Relaxed structures from a DFT study of P on Ta's site at the ⟨100⟩ edge dislocation in Ta (Im-3m)

They can include metastable forms and reference structures, such as a clean host or a free molecule. Learned potentials proposed many of the starting structures, and made any amorphous part.

The defect in the dipole's cell (PTa407), relaxed in PBEsol with the first 192 atoms held:
408
Lattice="28.0768 0 0 0.112 27.8346 2.3206 0 0 9.2825" pbc="T T T"
Ta 5.327 1.472 2.318
Ta 8.729 1.502 2.318
Ta 3.347 3.497 2.319
Ta 10.697 3.538 2.317
Ta 7.019 3.828 2.317
Ta 16.106 5.436 2.319
Ta 26.097 5.458 2.318
Ta 1.37 5.593 2.318
Ta 12.763 5.572 2.317
Ta 4.778 5.749 2.321
Ta 9.258 5.774 2.313
Ta 17.836 7.697 2.318
Ta 21.106 7.659 2.319
Ta 24.381 7.711 2.319
Ta 14.589 7.81 2.318
Ta 27.636 7.831 2.318
Ta 2.739 8.019 2.319
Ta 11.427 8.005 2.315
Ta 5.71 8.284 2.317
Ta 8.484 8.375 2.315
Ta 19.503 10.005 2.319
Ta 22.727 10.01 2.32
Ta 16.317 10.117 2.317
Ta 25.921 10.127 2.32
Ta 0.963 10.323 2.319
Ta 13.211 10.316 2.317
Ta 4.005 10.595 2.318
Ta 10.188 10.617 2.316
Ta 7.082 10.804 2.316
Ta 14.852 12.637 2.318
Ta 27.404 12.641 2.318
Ta 2.404 12.882 2.318
Ta 11.787 12.89 2.317
Ta 5.515 13.109 2.318
Ta 8.672 13.114 2.316
Ta 3.933 15.4 2.317
Ta 10.266 15.406 2.318
Ta 7.101 15.495 2.317
Ta 5.497 17.825 2.317
Ta 8.721 17.83 2.318
Ta 7.118 20.176 2.318
Ta 5.461 22.47 2.318
Ta 8.789 22.482 2.318
Ta 7.131 24.783 2.318
Ta 5.442 27.041 2.318
Ta 8.841 27.06 2.318
Ta 3.553 1.359 4.638
Ta 10.469 1.425 4.638
Ta 7.043 1.525 4.638
Ta 1.551 3.376 4.639
Ta 12.562 3.352 4.638
Ta 5.207 3.688 4.639
Ta 8.789 3.801 4.638
Ta 14.436 5.5 4.639
Ta 27.765 5.52 4.638
Ta 11.097 5.629 4.637
Ta 3.053 5.663 4.64
Ta 6.778 5.936 4.645
Ta 16.206 7.748 4.639
Ta 19.47 7.666 4.639
Ta 22.744 7.674 4.64
Ta 26.014 7.767 4.639
Ta 1.161 7.909 4.639
Ta 12.992 7.902 4.637
Ta 4.266 8.111 4.638
Ta 9.918 8.076 4.635
Ta 7.119 8.6 4.637
Ta 17.903 10.046 4.639
Ta 21.115 9.994 4.641
Ta 24.33 10.056 4.641
Ta 14.75 10.207 4.638
Ta 27.495 10.216 4.64
Ta 2.487 10.444 4.639
Ta 11.692 10.442 4.636
Ta 5.509 10.768 4.638
Ta 8.679 10.779 4.637
Ta 0.867 12.76 4.639
Ta 13.315 12.758 4.638
Ta 3.943 13.016 4.638
Ta 10.246 13.026 4.637
Ta 7.096 13.143 4.637
Ta 2.367 15.309 4.639
Ta 11.829 15.316 4.639
Ta 5.514 15.464 4.637
Ta 8.687 15.472 4.638
Ta 3.894 17.779 4.637
Ta 7.109 17.841 4.638
Ta 10.322 17.789 4.639
Ta 5.48 20.161 4.638
Ta 8.754 20.169 4.639
Ta 7.124 22.491 4.639
Ta 5.441 24.76 4.639
Ta 8.823 24.775 4.639
Ta 3.726 26.98 4.638
Ta 10.546 27.007 4.639
Ta 7.143 27.07 4.639
Ta 5.327 1.472 6.959
Ta 8.729 1.501 6.959
Ta 3.347 3.497 6.96
Ta 10.697 3.538 6.958
Ta 7.019 3.828 6.959
Ta 16.106 5.436 6.96
Ta 26.097 5.458 6.959
Ta 1.37 5.593 6.959
Ta 12.763 5.572 6.958
Ta 4.778 5.749 6.962
Ta 9.258 5.774 6.954
Ta 17.836 7.697 6.96
Ta 21.106 7.659 6.961
Ta 24.381 7.711 6.96
Ta 14.589 7.81 6.959
Ta 27.636 7.831 6.959
Ta 2.739 8.019 6.96
Ta 11.427 8.005 6.956
Ta 5.71 8.284 6.958
Ta 8.484 8.375 6.956
Ta 19.503 10.005 6.96
Ta 22.727 10.01 6.962
Ta 16.317 10.117 6.959
Ta 25.921 10.127 6.961
Ta 0.963 10.323 6.96
Ta 13.211 10.316 6.958
Ta 4.005 10.595 6.959
Ta 10.188 10.617 6.957
Ta 7.082 10.804 6.958
Ta 14.852 12.637 6.959
Ta 27.404 12.641 6.96
Ta 2.404 12.882 6.959
Ta 11.787 12.89 6.958
Ta 5.515 13.109 6.959
Ta 8.672 13.114 6.957
Ta 3.933 15.4 6.958
Ta 10.266 15.406 6.959
Ta 7.101 15.495 6.958
Ta 5.497 17.825 6.958
Ta 8.721 17.83 6.959
Ta 7.118 20.176 6.959
Ta 5.461 22.47 6.96
Ta 8.789 22.482 6.959
Ta 7.131 24.783 6.959
Ta 5.442 27.041 6.959
Ta 8.841 27.06 6.96
Ta 3.553 1.359 9.279
Ta 10.469 1.425 9.279
Ta 7.043 1.525 9.279
Ta 1.551 3.376 9.28
Ta 12.562 3.352 9.279
Ta 5.206 3.688 9.28
Ta 8.789 3.801 9.279
Ta 14.436 5.5 9.28
Ta 27.765 5.52 9.279
Ta 11.097 5.629 9.277
Ta 3.053 5.663 9.281
Ta 6.778 5.936 9.285
Ta 16.206 7.748 9.28
Ta 19.47 7.666 9.28
Ta 22.744 7.674 9.281
Ta 26.014 7.767 9.28
Ta 1.161 7.909 9.28
Ta 12.992 7.902 9.277
Ta 4.266 8.111 9.279
Ta 9.918 8.076 9.276
Ta 7.119 8.6 9.277
Ta 17.903 10.046 9.279
Ta 21.115 9.994 9.281
Ta 24.33 10.056 9.282
Ta 14.75 10.207 9.279
Ta 27.495 10.216 9.28
Ta 2.487 10.444 9.28
Ta 11.692 10.442 9.277
Ta 5.509 10.768 9.279
Ta 8.679 10.779 9.277
Ta 0.867 12.76 9.28
Ta 13.315 12.758 9.279
Ta 3.943 13.016 9.279
Ta 10.246 13.026 9.278
Ta 7.096 13.143 9.278
Ta 2.367 15.309 9.279
Ta 11.829 15.316 9.28
Ta 5.514 15.464 9.278
Ta 8.687 15.472 9.279
Ta 3.894 17.779 9.278
Ta 7.109 17.841 9.278
Ta 10.322 17.789 9.28
Ta 5.48 20.161 9.279
Ta 8.754 20.169 9.28
Ta 7.125 22.491 9.279
Ta 5.441 24.76 9.28
Ta 8.823 24.775 9.28
Ta 3.726 26.98 9.279
Ta 10.546 27.007 9.279
Ta 7.143 27.07 9.279
Ta 23.302 22.021 2.142
Ta 19.376 0.78 2.311
Ta 22.793 0.791 2.312
Ta 15.937 0.919 2.317
Ta 26.243 0.947 2.316
Ta 1.734 1.207 2.317
Ta 12.312 1.234 2.317
Ta 17.712 3.103 2.316
Ta 21.094 3.051 2.317
Ta 24.472 3.121 2.316
Ta 14.304 3.253 2.317
Ta 27.889 3.275 2.318
Ta 19.436 5.355 2.318
Ta 22.764 5.365 2.318
Ta 21.124 12.345 2.317
Ta 17.96 12.427 2.317
Ta 24.29 12.435 2.317
Ta 19.55 14.724 2.308
Ta 22.711 14.732 2.308
Ta 16.441 14.934 2.316
Ta 25.818 14.944 2.315
Ta 0.818 15.194 2.319
Ta 13.374 15.198 2.32
Ta 21.143 17.009 2.325
Ta 18.036 17.197 2.302
Ta 24.22 17.222 2.299
Ta 15.011 17.513 2.324
Ta 27.26 17.509 2.321
Ta 2.302 17.707 2.32
Ta 11.908 17.719 2.323
Ta 19.734 19.381 2.272
Ta 22.524 19.455 2.316
Ta 16.799 19.827 2.337
Ta 25.482 19.824 2.331
Ta 0.583 20.005 2.323
Ta 13.644 20.025 2.327
Ta 3.84 20.124 2.319
Ta 10.392 20.139 2.32
Ta 19.04 21.997 2.28
Ta 26.836 22.236 2.328
Ta 15.49 22.256 2.331
Ta 2.123 22.376 2.322
Ta 12.129 22.397 2.322
Ta 21.189 24.053 2.28
Ta 17.558 24.264 2.323
Ta 24.829 24.286 2.308
Ta 0.324 24.548 2.321
Ta 13.933 24.572 2.32
Ta 3.751 24.712 2.32
Ta 10.517 24.73 2.319
Ta 19.476 26.354 2.31
Ta 22.909 26.372 2.304
Ta 15.918 26.582 2.33
Ta 26.47 26.6 2.325
Ta 1.976 26.875 2.32
Ta 12.282 26.913 2.318
Ta 17.663 0.846 4.627
Ta 21.082 0.781 4.631
Ta 24.509 0.865 4.629
Ta 14.159 1.053 4.635
Ta 28.013 1.069 4.636
Ta 19.402 3.071 4.634
Ta 22.782 3.081 4.635
Ta 16.013 3.171 4.635
Ta 26.171 3.19 4.635
Ta 17.768 5.389 4.638
Ta 21.1 5.351 4.637
Ta 24.431 5.408 4.637
Ta 19.536 12.354 4.64
Ta 22.712 12.362 4.641
Ta 16.397 12.519 4.639
Ta 25.854 12.529 4.639
Ta 21.13 14.674 4.638
Ta 17.985 14.797 4.641
Ta 24.273 14.813 4.638
Ta 14.912 15.078 4.64
Ta 27.354 15.078 4.639
Ta 19.541 17.045 4.637
Ta 22.709 17.067 4.638
Ta 16.537 17.385 4.643
Ta 25.732 17.384 4.639
Ta 0.726 17.62 4.639
Ta 13.479 17.629 4.643
Ta 21.073 19.246 4.633
Ta 18.317 19.722 4.635
Ta 23.936 19.701 4.635
Ta 27.042 19.924 4.64
Ta 2.204 20.07 4.64
Ta 12.025 20.088 4.642
Ta 21.479 21.878 4.642
Ta 25.072 22.159 4.647
Ta 0.435 22.309 4.64
Ta 13.809 22.328 4.644
Ta 3.791 22.428 4.639
Ta 10.459 22.448 4.639
Ta 19.473 24.027 4.629
Ta 22.986 24.113 4.625
Ta 15.714 24.448 4.643
Ta 26.61 24.423 4.638
Ta 2.05 24.64 4.639
Ta 12.211 24.662 4.64
Ta 21.184 26.311 4.628
Ta 17.753 26.41 4.636
Ta 24.66 26.457 4.633
Ta 0.187 26.736 4.638
Ta 14.077 26.756 4.639
Ta 15.249 19.93 4.65
Ta 17.213 22.185 4.672
Ta 22.519 19.453 6.949
Ta 25.478 19.825 6.947
Ta 15.926 26.575 6.946
Ta 26.465 26.599 6.947
Ta 19.37 0.814 6.956
Ta 22.798 0.828 6.957
Ta 15.928 0.936 6.958
Ta 26.25 0.964 6.958
Ta 1.737 1.209 6.958
Ta 12.314 1.233 6.958
Ta 17.714 3.113 6.958
Ta 21.092 3.067 6.958
Ta 24.472 3.132 6.958
Ta 14.303 3.253 6.959
Ta 27.889 3.274 6.959
Ta 19.436 5.359 6.96
Ta 22.764 5.37 6.959
Ta 21.124 12.345 6.963
Ta 17.96 12.427 6.962
Ta 24.29 12.435 6.962
Ta 19.551 14.725 6.971
Ta 22.711 14.734 6.969
Ta 16.44 14.933 6.966
Ta 25.818 14.944 6.962
Ta 0.819 15.193 6.959
Ta 13.374 15.197 6.959
Ta 21.141 17.009 6.951
Ta 18.031 17.191 6.98
Ta 24.22 17.224 6.975
Ta 15.013 17.514 6.964
Ta 27.26 17.508 6.958
Ta 2.302 17.707 6.956
Ta 11.908 17.718 6.959
Ta 19.709 19.371 6.998
Ta 16.81 19.833 6.963
Ta 0.582 20.003 6.955
Ta 13.645 20.022 6.963
Ta 3.841 20.124 6.958
Ta 10.391 20.14 6.96
Ta 26.838 22.237 6.954
Ta 15.484 22.259 6.972
Ta 2.124 22.376 6.957
Ta 12.127 22.396 6.96
Ta 21.201 24.103 6.957
Ta 17.589 24.249 6.958
Ta 24.816 24.285 6.963
Ta 0.325 24.549 6.955
Ta 13.931 24.574 6.96
Ta 3.752 24.711 6.958
Ta 10.515 24.73 6.96
Ta 19.47 26.368 6.95
Ta 22.916 26.386 6.957
Ta 1.977 26.875 6.956
Ta 12.281 26.913 6.958
Ta 19.182 22.003 7.149
Ta 23.238 22.028 7.172
P 21.201 22.512 9.187
Ta 17.665 0.842 9.284
Ta 21.084 0.774 9.279
Ta 24.507 0.862 9.284
Ta 14.156 1.055 9.282
Ta 28.013 1.07 9.281
Ta 19.403 3.069 9.283
Ta 22.783 3.08 9.281
Ta 16.014 3.171 9.282
Ta 26.171 3.191 9.281
Ta 21.1 5.349 9.282
Ta 17.768 5.389 9.281
Ta 24.432 5.407 9.281
Ta 19.54 12.369 9.281
Ta 22.708 12.377 9.281
Ta 16.399 12.519 9.28
Ta 25.853 12.528 9.28
Ta 21.13 14.721 9.281
Ta 17.998 14.822 9.282
Ta 24.262 14.835 9.28
Ta 14.905 15.066 9.282
Ta 27.358 15.068 9.28
Ta 19.618 17.161 9.281
Ta 22.652 17.177 9.276
Ta 16.527 17.351 9.286
Ta 25.737 17.356 9.279
Ta 0.736 17.616 9.28
Ta 13.466 17.624 9.283
Ta 18.274 19.657 9.291
Ta 24.013 19.654 9.279
Ta 15.227 19.915 9.289
Ta 27.073 19.9 9.279
Ta 21.163 19.983 9.265
Ta 2.209 20.07 9.279
Ta 12.023 20.09 9.282
Ta 17.143 22.165 9.292
Ta 25.227 22.153 9.277
Ta 0.449 22.311 9.281
Ta 13.806 22.332 9.285
Ta 3.788 22.428 9.28
Ta 10.461 22.449 9.28
Ta 19.32 24.199 9.288
Ta 23.052 24.247 9.277
Ta 15.711 24.467 9.28
Ta 26.659 24.466 9.278
Ta 2.054 24.643 9.28
Ta 12.212 24.667 9.281
Ta 21.183 26.395 9.272
Ta 17.689 26.484 9.274
Ta 24.713 26.514 9.276
Ta 0.194 26.745 9.278
Ta 14.087 26.758 9.279

The defect in the dipole's cell (PTa407), relaxed in PBEsol with the first 192 atoms held:
408
Lattice="28.0768 0 0 0.112 27.8346 2.3206 0 0 9.2825" pbc="T T T"
Ta 19.383 0.775 2.318
Ta 22.782 0.793 2.319
Ta 15.951 0.914 2.319
Ta 26.24 0.953 2.319
Ta 17.715 3.101 2.318
Ta 21.093 3.052 2.319
Ta 24.468 3.122 2.318
Ta 14.313 3.249 2.318
Ta 27.883 3.274 2.318
Ta 3.347 3.497 2.319
Ta 10.697 3.538 2.317
Ta 16.106 5.436 2.319
Ta 19.435 5.353 2.319
Ta 22.764 5.365 2.319
Ta 26.097 5.458 2.318
Ta 1.37 5.593 2.318
Ta 12.763 5.572 2.317
Ta 4.778 5.749 2.321
Ta 9.258 5.774 2.313
Ta 17.836 7.697 2.318
Ta 21.106 7.659 2.319
Ta 24.381 7.711 2.319
Ta 14.589 7.81 2.318
Ta 27.636 7.831 2.318
Ta 2.739 8.019 2.319
Ta 11.427 8.005 2.315
Ta 5.71 8.284 2.317
Ta 8.484 8.375 2.315
Ta 19.503 10.005 2.319
Ta 22.727 10.01 2.32
Ta 16.317 10.117 2.317
Ta 25.921 10.127 2.32
Ta 0.963 10.323 2.319
Ta 13.211 10.316 2.317
Ta 21.123 12.34 2.32
Ta 17.958 12.429 2.319
Ta 24.292 12.435 2.32
Ta 19.552 14.721 2.321
Ta 22.71 14.726 2.319
Ta 21.143 17.031 2.32
Ta 18.036 17.218 2.321
Ta 24.22 17.239 2.319
Ta 19.74 19.46 2.322
Ta 22.514 19.551 2.32
Ta 18.967 22.061 2.325
Ta 23.446 22.086 2.318
Ta 21.206 24.007 2.319
Ta 19.495 26.333 2.319
Ta 22.897 26.362 2.319
Ta 17.678 0.828 4.639
Ta 21.081 0.765 4.639
Ta 24.498 0.855 4.64
Ta 19.401 3.06 4.639
Ta 22.783 3.075 4.639
Ta 16.023 3.164 4.639
Ta 26.164 3.188 4.639
Ta 1.551 3.376 4.639
Ta 12.562 3.352 4.638
Ta 21.1 5.344 4.639
Ta 17.769 5.387 4.64
Ta 24.431 5.407 4.639
Ta 14.436 5.5 4.639
Ta 27.765 5.52 4.638
Ta 11.097 5.629 4.637
Ta 3.053 5.663 4.64
Ta 6.778 5.936 4.645
Ta 16.206 7.748 4.639
Ta 19.47 7.666 4.639
Ta 22.744 7.674 4.64
Ta 26.014 7.767 4.639
Ta 1.161 7.909 4.639
Ta 12.992 7.902 4.637
Ta 4.266 8.111 4.638
Ta 9.918 8.076 4.635
Ta 7.119 8.6 4.637
Ta 17.903 10.046 4.639
Ta 21.115 9.994 4.641
Ta 24.33 10.056 4.641
Ta 14.75 10.207 4.638
Ta 27.495 10.216 4.64
Ta 19.537 12.363 4.64
Ta 22.71 12.371 4.641
Ta 16.396 12.52 4.639
Ta 25.858 12.526 4.64
Ta 21.129 14.691 4.641
Ta 17.979 14.809 4.641
Ta 24.281 14.818 4.64
Ta 19.545 17.056 4.641
Ta 22.715 17.067 4.64
Ta 21.105 19.235 4.641
Ta 21.446 21.899 4.638
Ta 19.435 24.034 4.64
Ta 23.018 24.146 4.639
Ta 21.181 26.31 4.64
Ta 17.755 26.41 4.64
Ta 24.671 26.476 4.64
Ta 19.383 0.775 6.96
Ta 22.782 0.793 6.96
Ta 15.951 0.914 6.96
Ta 26.24 0.953 6.96
Ta 17.715 3.101 6.96
Ta 21.093 3.052 6.96
Ta 24.468 3.122 6.959
Ta 14.313 3.249 6.96
Ta 27.883 3.274 6.959
Ta 3.347 3.497 6.96
Ta 10.697 3.538 6.958
Ta 16.106 5.436 6.96
Ta 19.435 5.353 6.96
Ta 22.764 5.365 6.96
Ta 26.097 5.458 6.959
Ta 1.37 5.593 6.959
Ta 12.763 5.572 6.958
Ta 4.778 5.749 6.962
Ta 9.258 5.774 6.954
Ta 17.836 7.697 6.96
Ta 21.106 7.659 6.961
Ta 24.381 7.711 6.96
Ta 14.589 7.81 6.959
Ta 27.636 7.831 6.959
Ta 2.739 8.019 6.96
Ta 11.427 8.005 6.956
Ta 5.71 8.284 6.958
Ta 8.484 8.375 6.956
Ta 19.503 10.005 6.96
Ta 22.727 10.01 6.962
Ta 16.317 10.117 6.959
Ta 25.921 10.127 6.961
Ta 0.963 10.323 6.96
Ta 13.211 10.316 6.958
Ta 21.123 12.34 6.962
Ta 17.958 12.429 6.96
Ta 24.292 12.435 6.961
Ta 19.552 14.721 6.962
Ta 22.71 14.726 6.961
Ta 21.143 17.031 6.961
Ta 18.036 17.218 6.962
Ta 24.22 17.239 6.96
Ta 19.741 19.461 6.963
Ta 22.515 19.551 6.961
Ta 18.966 22.062 6.966
Ta 23.446 22.086 6.959
Ta 21.206 24.007 6.961
Ta 19.495 26.333 6.96
Ta 22.897 26.362 6.96
Ta 17.678 0.828 9.28
Ta 21.081 0.765 9.28
Ta 24.498 0.855 9.281
Ta 19.401 3.06 9.28
Ta 22.783 3.075 9.28
Ta 16.023 3.164 9.28
Ta 26.164 3.188 9.28
Ta 1.551 3.376 9.28
Ta 12.562 3.352 9.279
Ta 21.1 5.343 9.28
Ta 17.769 5.387 9.281
Ta 24.431 5.407 9.279
Ta 14.436 5.5 9.28
Ta 27.765 5.52 9.279
Ta 11.097 5.629 9.277
Ta 3.053 5.663 9.281
Ta 6.778 5.936 9.285
Ta 16.206 7.748 9.28
Ta 19.47 7.666 9.28
Ta 22.744 7.674 9.281
Ta 26.014 7.767 9.28
Ta 1.161 7.909 9.28
Ta 12.992 7.902 9.277
Ta 4.266 8.111 9.279
Ta 9.918 8.076 9.276
Ta 7.119 8.6 9.277
Ta 17.903 10.046 9.279
Ta 21.115 9.994 9.281
Ta 24.33 10.056 9.282
Ta 14.75 10.207 9.279
Ta 27.495 10.216 9.28
Ta 19.537 12.363 9.281
Ta 22.71 12.371 9.282
Ta 16.395 12.52 9.279
Ta 25.858 12.526 9.28
Ta 21.129 14.691 9.282
Ta 17.979 14.809 9.282
Ta 24.282 14.818 9.281
Ta 19.545 17.056 9.282
Ta 22.715 17.067 9.281
Ta 21.105 19.235 9.282
Ta 21.447 21.899 9.277
Ta 19.435 24.034 9.281
Ta 23.018 24.146 9.28
Ta 21.181 26.31 9.28
Ta 17.755 26.41 9.281
Ta 24.671 26.476 9.281
Ta 1.741 1.212 2.317
Ta 12.308 1.241 2.317
Ta 5.326 1.47 2.319
Ta 8.73 1.501 2.319
Ta 7.018 3.827 2.317
Ta 4.003 10.596 2.318
Ta 10.189 10.618 2.316
Ta 7.081 10.801 2.316
Ta 14.849 12.64 2.318
Ta 27.407 12.644 2.319
Ta 2.404 12.887 2.318
Ta 11.786 12.895 2.317
Ta 5.511 13.099 2.317
Ta 8.673 13.105 2.316
Ta 16.435 14.947 2.32
Ta 25.823 14.954 2.319
Ta 0.826 15.202 2.319
Ta 13.368 15.205 2.318
Ta 3.939 15.403 2.317
Ta 10.259 15.408 2.317
Ta 7.098 15.475 2.316
Ta 15.007 17.52 2.32
Ta 27.268 17.514 2.319
Ta 2.314 17.716 2.318
Ta 11.899 17.724 2.319
Ta 5.492 17.827 2.316
Ta 8.726 17.83 2.316
Ta 16.791 19.828 2.322
Ta 25.49 19.815 2.319
Ta 0.6 20.004 2.32
Ta 13.625 20.025 2.319
Ta 3.855 20.117 2.319
Ta 10.386 20.133 2.318
Ta 7.119 20.157 2.318
Ta 26.862 22.241 2.32
Ta 15.453 22.261 2.319
Ta 2.144 22.37 2.32
Ta 5.476 22.446 2.319
Ta 12.109 22.395 2.318
Ta 8.777 22.462 2.318
Ta 17.524 24.296 2.319
Ta 24.881 24.337 2.318
Ta 0.351 24.555 2.318
Ta 13.907 24.581 2.318
Ta 3.772 24.7 2.319
Ta 10.499 24.727 2.318
Ta 7.13 24.789 2.318
Ta 15.911 26.591 2.319
Ta 26.489 26.618 2.319
Ta 1.988 26.874 2.317
Ta 12.273 26.916 2.317
Ta 5.443 27.036 2.317
Ta 8.838 27.056 2.318
Ta 14.16 1.058 4.639
Ta 28.019 1.077 4.639
Ta 3.55 1.356 4.638
Ta 10.472 1.423 4.638
Ta 7.042 1.521 4.638
Ta 5.206 3.687 4.639
Ta 8.789 3.8 4.638
Ta 2.486 10.445 4.64
Ta 11.693 10.444 4.637
Ta 5.509 10.769 4.64
Ta 8.679 10.78 4.639
Ta 0.868 12.763 4.64
Ta 13.314 12.762 4.639
Ta 3.943 13.02 4.639
Ta 10.244 13.03 4.638
Ta 7.095 13.146 4.635
Ta 14.904 15.082 4.64
Ta 27.362 15.079 4.64
Ta 2.373 15.317 4.641
Ta 11.822 15.323 4.641
Ta 5.511 15.464 4.644
Ta 8.687 15.469 4.645
Ta 16.53 17.394 4.642
Ta 25.738 17.391 4.637
Ta 0.738 17.624 4.643
Ta 13.462 17.634 4.645
Ta 3.918 17.789 4.646
Ta 7.112 17.805 4.597
Ta 10.296 17.796 4.646
Ta 23.957 19.724 4.639
Ta 18.306 19.759 4.642
Ta 15.226 19.931 4.642
Ta 27.065 19.925 4.639
Ta 2.23 20.065 4.637
Ta 11.995 20.085 4.643
Ta 8.729 20.159 4.649
Ta 17.124 22.205 4.641
Ta 25.174 22.171 4.638
Ta 0.469 22.309 4.643
Ta 13.779 22.329 4.642
Ta 3.816 22.413 4.644
Ta 10.441 22.445 4.635
Ta 7.131 22.481 4.646
Ta 15.658 24.48 4.639
Ta 26.679 24.456 4.639
Ta 2.072 24.637 4.639
Ta 5.451 24.744 4.646
Ta 12.197 24.665 4.637
Ta 8.817 24.767 4.643
Ta 0.212 26.752 4.638
Ta 14.062 26.774 4.638
Ta 3.732 26.971 4.636
Ta 10.543 27.002 4.635
Ta 7.142 27.066 4.638
Ta 5.518 20.148 4.678
Ta 1.74 1.212 6.96
Ta 12.308 1.241 6.96
Ta 5.326 1.47 6.957
Ta 8.73 1.501 6.958
Ta 7.018 3.826 6.959
Ta 4.003 10.598 6.959
Ta 10.189 10.619 6.958
Ta 7.081 10.805 6.958
Ta 14.85 12.639 6.959
Ta 27.404 12.643 6.96
Ta 2.406 12.887 6.96
Ta 11.784 12.896 6.958
Ta 5.516 13.115 6.959
Ta 8.669 13.12 6.957
Ta 16.435 14.947 6.961
Ta 25.822 14.955 6.96
Ta 0.827 15.202 6.961
Ta 13.365 15.208 6.96
Ta 3.941 15.412 6.958
Ta 10.257 15.416 6.959
Ta 7.099 15.519 6.957
Ta 15.009 17.521 6.961
Ta 27.261 17.511 6.96
Ta 2.323 17.711 6.959
Ta 11.879 17.728 6.96
Ta 5.55 17.896 6.957
Ta 8.662 17.891 6.959
Ta 16.795 19.829 6.964
Ta 25.489 19.815 6.959
Ta 0.586 19.999 6.96
Ta 13.633 20.021 6.961
Ta 3.828 20.125 6.96
Ta 10.364 20.145 6.959
P 7.201 20.327 6.965
Ta 26.856 22.239 6.961
Ta 15.456 22.259 6.961
Ta 2.142 22.373 6.96
Ta 5.475 22.449 6.958
Ta 12.101 22.393 6.959
Ta 8.797 22.5 6.958
Ta 17.523 24.296 6.961
Ta 24.88 24.336 6.959
Ta 0.35 24.553 6.96
Ta 13.906 24.579 6.959
Ta 3.761 24.709 6.96
Ta 10.515 24.741 6.959
Ta 7.132 24.777 6.959
Ta 15.913 26.591 6.96
Ta 26.488 26.618 6.96
Ta 1.989 26.875 6.958
Ta 12.272 26.918 6.959
Ta 5.441 27.039 6.958
Ta 8.843 27.06 6.959
Ta 5.516 20.149 9.244
Ta 14.16 1.059 9.28
Ta 28.019 1.078 9.281
Ta 3.553 1.353 9.28
Ta 10.468 1.421 9.279
Ta 7.043 1.523 9.279
Ta 5.206 3.686 9.28
Ta 8.79 3.799 9.279
Ta 2.486 10.445 9.28
Ta 11.693 10.443 9.277
Ta 5.509 10.769 9.277
Ta 8.679 10.78 9.276
Ta 0.868 12.763 9.28
Ta 13.313 12.762 9.279
Ta 3.943 13.02 9.279
Ta 10.244 13.03 9.277
Ta 7.094 13.147 9.28
Ta 14.904 15.081 9.28
Ta 27.362 15.079 9.281
Ta 2.373 15.317 9.278
Ta 11.822 15.323 9.278
Ta 5.511 15.464 9.27
Ta 8.686 15.471 9.272
Ta 16.53 17.394 9.283
Ta 25.738 17.391 9.281
Ta 0.738 17.625 9.276
Ta 13.463 17.633 9.276
Ta 3.918 17.79 9.27
Ta 7.109 17.807 9.317
Ta 10.297 17.796 9.274
Ta 23.958 19.724 9.281
Ta 18.306 19.759 9.284
Ta 15.227 19.931 9.282
Ta 27.065 19.925 9.281
Ta 2.23 20.066 9.283
Ta 11.994 20.085 9.277
Ta 8.73 20.158 9.268
Ta 17.124 22.205 9.283
Ta 25.174 22.172 9.281
Ta 0.47 22.309 9.279
Ta 13.779 22.329 9.276
Ta 3.816 22.414 9.276
Ta 10.442 22.445 9.281
Ta 7.13 22.479 9.27
Ta 15.658 24.48 9.281
Ta 26.679 24.456 9.281
Ta 2.072 24.637 9.281
Ta 5.451 24.744 9.273
Ta 12.197 24.665 9.28
Ta 8.817 24.765 9.275
Ta 0.212 26.752 9.279
Ta 14.061 26.774 9.28
Ta 3.732 26.971 9.28
Ta 10.543 27.002 9.283
Ta 7.142 27.066 9.28
